formula  space group  method  electron band mass [m_0]  measured
MnCo3Li4O8  P-1  r2SCAN+U  2.70  -
Bi2Te7Cl8  P-1  r2SCAN+rVV10  1.10  -
RbSnAs  P63mc  r2SCAN+rVV10  0.13  -
Eu3LiSiO4Cl3  Pmna  r2SCAN meta-GGA  0.50  -
ordered MnBr0.5Cl1.5  C2/m  r2SCAN+U+rVV10  1.90  -
K3VCl7  Cm  r2SCAN+U+rVV10  6.00  -
Cr2Sr2KF11  I4/mmm  r2SCAN+U  4.70  -
tin monosulfide  Cmc2_1  r2SCAN+rVV10  0.27  SnS (orthorhombic, Pnma): electron mass = 0.45 m_e (density-of-states)